Simulation summary

* hexagonal ZrCl3 (P63/mcm): HSE spin moment per Zr atom 0.26 μB